DFT results

[transition-state theory on ωB97M-V//r²SCAN+rVV10] amorphous Si3N4 with 4.3 NH2 and 4.3 NH per nm², HfCl4 adsorbed on a full inhibitor layer of HCOOH (bound by HCOOH + NH2* → CHO2* + NH3; 4.3 per nm²), 1.16 nm² cell (remark: not checked against measurements; one patch of a glass that a learned potential made; the slab has a lower form; with estimated vibrations): activation energy for molecular desorption from the Arrhenius equation at 250 °C = 1.78 eV, log10 of the rate coefficient for molecular desorption in s⁻¹ at 150 °C = -4.1, log10 of the rate coefficient for molecular desorption in s⁻¹ at 250 °C = -0.1, log10 of the rate coefficient for molecular desorption in s⁻¹ at 350 °C = 2.7
[transition-state theory on r²SCAN+rVV10] a-Al2O3 with an OH site density of 7.2 sites/nm², trimethylgallium adsorbed on a full inhibitor layer of (dimethylamino)trimethylsilane (bound by SiMe3(NMe2) + H* → SiC3H9* + C2H7N; 2.7 per nm²), 1.11 nm² supercell (remark: not checked against measurements; one patch of a glass that a learned potential made; the slab has a lower form; with estimated vibrations): activation energy for molecular desorption from the Arrhenius equation at 250 °C = 0.50 eV, log10(A_des / s⁻¹) for molecular desorption at 250 °C = 16.1, log10 of the rate coefficient for molecular desorption in s⁻¹ at 150 °C = 10.2, log10 of the rate coefficient for molecular desorption in s⁻¹ at 250 °C = 11.3, log10 of the rate coefficient for molecular desorption in s⁻¹ at 350 °C = 12.1
[transition-state theory on ωB97M-V//r²SCAN+rVV10] a-HfO2 with an OH site density of 6.7 sites/nm², methoxo(methyl)bis(methylcyclopentadienyl)hafnium adsorbed on a full inhibitor layer of butanethiol (bound by BuSH + OH* → C4H9S* + H2O; 3.3 per nm²), less one molecule per cell,, 1.19 nm² supercell (remark: not checked against measurements; one patch of a glass that a learned potential made; with estimated vibrations): activation energy for molecular desorption from the Arrhenius equation at 250 °C = 0.97 eV, log10 of the rate coefficient for molecular desorption in s⁻¹ at 150 °C = 7.2, log10 of the rate coefficient for molecular desorption in s⁻¹ at 250 °C = 9.4, log10 of the rate coefficient for molecular desorption in s⁻¹ at 350 °C = 10.9
[transition-state theory on r²SCAN+rVV10] clean TiN(100) surface, MoCl5 adsorbed on a full inhibitor layer of pyridine (bound by pyridine → C5H4N* + ½ H2; 4.5 per nm²), less one molecule per cell,, 1.78 nm² supercell (remark: not checked against measurements; with estimated vibrations): activation energy for molecular desorption from the Arrhenius equation at 400 °C = 3.47 eV, log10(A_des / s⁻¹) for molecular desorption at 400 °C = 19.3, log10 of the rate coefficient for molecular desorption in s⁻¹ at 250 °C = -14.1, log10 of the rate coefficient for molecular desorption in s⁻¹ at 400 °C = -6.7, log10 of the rate coefficient for molecular desorption in s⁻¹ at 550 °C = -2.0
[transition-state theory on optB88-vdW//r²SCAN+rVV10] amorphous SiO2 with 4.1 OH per nm², HfCl4 adsorbed on a full inhibitor layer of butyltrihydroxysilane (bound by Si(nBu)(OH)3 + H* → SiC4H11O2* + H2O; 2.8 per nm²), less one molecule per cell,, 1.45 nm² cell (remark: not checked against measurements; one patch of a glass that a learned potential made; the slab has a lower form; with estimated vibrations): activation energy for molecular desorption from the Arrhenius equation at 250 °C = 1.74 eV, log10 of the rate coefficient for molecular desorption in s⁻¹ at 150 °C = -2.3, log10 of the rate coefficient for molecular desorption in s⁻¹ at 250 °C = 1.7, log10 of the rate coefficient for molecular desorption in s⁻¹ at 350 °C = 4.4
[transition-state theory on rev-vdW-DF2//r²SCAN+rVV10] clean Cu(111), bis(cyclopentadienyl)ruthenium adsorbed on a full inhibitor layer of ethanol (bound by EtOH → C2H5O* + ½ H2; 4.7 per nm²), 1.48 nm² supercell (remark: not checked against measurements; the inhibitors move aside, over an unknown barrier; with estimated vibrations): activation energy for molecular desorption from the Arrhenius equation at 250 °C = 0.34 eV, log10 of the rate coefficient for molecular desorption in s⁻¹ at 150 °C = 12.2, log10 of the rate coefficient for molecular desorption in s⁻¹ at 250 °C = 13.0
[transition-state theory on optB88-vdW//r²SCAN+rVV10] bare W(110), pentakis(dimethylamido)tantalum adsorbed on a full inhibitor layer of aniline (bound by aniline → C6H6N* + ½ H2; 2.0 per nm²), less one molecule per cell,, 1.48 nm² cell (remark: not checked against measurements; with estimated vibrations): activation energy for molecular desorption from the Arrhenius equation at 250 °C = 1.21 eV, log10 of the rate coefficient for molecular desorption in s⁻¹ at 150 °C = 5.2, log10 of the rate coefficient for molecular desorption in s⁻¹ at 250 °C = 8.0, log10 of the rate coefficient for molecular desorption in s⁻¹ at 350 °C = 9.8
[transition-state theory on r²SCAN+rVV10] clean Mo(110), MoCl5 adsorbed on a full inhibitor layer of trimethylamine (bound by NMe3 → C3H8N* + ½ H2; 3.3 per nm²), 1.54 nm² supercell (remark: not checked against measurements; the inhibitors move aside, over an unknown barrier; with estimated vibrations): activation energy for molecular desorption from the Arrhenius equation at 400 °C = 4.34 eV, log10(A_des / s⁻¹) for molecular desorption at 400 °C = 18.1, log10 of the rate coefficient for molecular desorption in s⁻¹ at 250 °C = -23.8, log10 of the rate coefficient for molecular desorption in s⁻¹ at 400 °C = -14.4, log10 of the rate coefficient for molecular desorption in s⁻¹ at 550 °C = -8.5
[transition-state theory on r²SCAN+rVV10] clean Ru(0001), tetrakis(dimethylamido)hafnium adsorbed on a full inhibitor layer of acetylacetone (enol) (bound by Hacac → C5H7O2* + ½ H2; 2.5 per nm²), 1.57 nm² supercell (remark: not checked against measurements; with estimated vibrations): activation energy for molecular desorption from the Arrhenius equation at 250 °C = 0.87 eV, log10(A_des / s⁻¹) for molecular desorption at 250 °C = 19.1, log10 of the rate coefficient for molecular desorption in s⁻¹ at 150 °C = 8.7, log10 of the rate coefficient for molecular desorption in s⁻¹ at 250 °C = 10.7, log10 of the rate coefficient for molecular desorption in s⁻¹ at 350 °C = 12.1
[transition-state theory on HSE06-D3(BJ)//r²SCAN+rVV10] AlN(0001) with 75% of the surface Al atoms bearing NH2 and 25% bearing NH3, tricarbonyl(cycloheptatriene)molybdenum adsorbed, 1.00 nm² supercell (remark: not checked against measurements; the polar slab has an unscreened field): activation energy for molecular desorption from the Arrhenius equation at 250 °C = 0.63 eV, log10 of the rate coefficient for molecular desorption in s⁻¹ at 150 °C = 10.2, log10 of the rate coefficient for molecular desorption in s⁻¹ at 250 °C = 11.7, log10 of the rate coefficient for molecular desorption in s⁻¹ at 350 °C = 12.6
[transition-state theory on r²SCAN+rVV10] a-TiO2 with an OH site density of 4.1 sites/nm², tricarbonyl(trimethylenemethane)ruthenium adsorbed on a full inhibitor layer of trimethoxy(propyl)silane (bound by Si(nPr)(OMe)3 + H* → SiC5H13O2* + CH4O; 2.0 per nm²), less one molecule per cell,, 1.46 nm² supercell (remark: not checked against measurements; one patch of a glass that a learned potential made; with estimated vibrations): activation energy for molecular desorption from the Arrhenius equation at 250 °C = 0.70 eV, log10(A_des / s⁻¹) for molecular desorption at 250 °C = 17.6, log10 of the rate coefficient for molecular desorption in s⁻¹ at 150 °C = 9.2, log10 of the rate coefficient for molecular desorption in s⁻¹ at 250 °C = 10.8, log10 of the rate coefficient for molecular desorption in s⁻¹ at 350 °C = 11.9
[transition-state theory on rev-vdW-DF2//r²SCAN+rVV10] amorphous Ta2O5 with 4.7 OH per nm², MoO2Cl2 adsorbed, 1.27 nm² cell (remark: not checked against measurements; includes a surface proton's move; one patch of a glass that a learned potential made; the slab has a lower form): activation energy for molecular desorption from the Arrhenius equation at 250 °C = 1.46 eV, log10 of the rate coefficient for molecular desorption in s⁻¹ at 150 °C = 1.2, log10 of the rate coefficient for molecular desorption in s⁻¹ at 250 °C = 4.6, log10 of the rate coefficient for molecular desorption in s⁻¹ at 350 °C = 6.8, log10 of the rate coefficient for molecular desorption in s⁻¹ at 450 °C = 8.5
[transition-state theory on HSE06-D3(BJ)//r²SCAN+rVV10] amorphous MoO3 with 4.1 OH/nm² (model of the native oxide on Mo), RuO4 adsorbed, 1.46 nm² supercell (remark: not checked against measurements; one patch of a glass that a learned potential made): activation energy for molecular desorption from the Arrhenius equation at 250 °C = 0.31 eV, log10 of the rate coefficient for molecular desorption in s⁻¹ at 150 °C = 11.9, log10 of the rate coefficient for molecular desorption in s⁻¹ at 250 °C = 12.7
[transition-state theory on rev-vdW-DF2//r²SCAN+rVV10] a-Si2N2O surface with 1.7 NH2 nm⁻², 3.4 OH nm⁻² and 3.4 NH nm⁻², (tert-butyl)phosphine adsorbed, 1.18 nm² supercell (remark: not checked against measurements; one patch of a glass that a learned potential made; the slab has a lower form): activation energy for molecular desorption from the Arrhenius equation at 250 °C = 0.37 eV, log10 of the rate coefficient for molecular desorption in s⁻¹ at 150 °C = 11.7, log10 of the rate coefficient for molecular desorption in s⁻¹ at 250 °C = 12.6
[transition-state theory on optB88-vdW//r²SCAN+rVV10] W native oxide, modeled as a-WO3 with 4.1 OH/nm², tetrakis(ethylmethylamido)hafnium adsorbed, 1.46 nm² supercell (remark: not checked against measurements; one patch of a glass that a learned potential made): activation energy for molecular desorption from the Arrhenius equation at 250 °C = 1.89 eV, log10 of the rate coefficient for molecular desorption in s⁻¹ at 150 °C = -0.6, log10 of the rate coefficient for molecular desorption in s⁻¹ at 250 °C = 3.8, log10 of the rate coefficient for molecular desorption in s⁻¹ at 350 °C = 6.7, log10 of the rate coefficient for molecular desorption in s⁻¹ at 450 °C = 8.7
[transition-state theory on r²SCAN+rVV10] native copper oxide modeled as Cu2O(100) with 5.6 bridging OH nm⁻², dicarbonyl(cyclopentadienyl)cobalt adsorbed, 1.43 nm² supercell (remark: not checked against measurements): activation energy for molecular desorption from the Arrhenius equation at 250 °C = 0.69 eV, log10(A_des / s⁻¹) for molecular desorption at 250 °C = 17.2, log10 of the rate coefficient for molecular desorption in s⁻¹ at 150 °C = 8.9, log10 of the rate coefficient for molecular desorption in s⁻¹ at 250 °C = 10.5, log10 of the rate coefficient for molecular desorption in s⁻¹ at 350 °C = 11.6, log10 of the rate coefficient for molecular desorption in s⁻¹ at 450 °C = 12.3